F$_{14}$In$_2$LuSc$_3$ [Imm2]
functional: HSE06+BSE
remark: doubtful
exciton binding energy (lowest direct state): 1.052 eV

TaWCo3Cu [R3m]
functional: r2SCAN+rVV10
near-Fermi-level density of states (DOS, window half-width ≈ 0.2 eV): 0.926 states/eV per atom
spin polarization near the Fermi level: -10.49 %
max. atomic spin moment m$_s$: 1.863 μ_B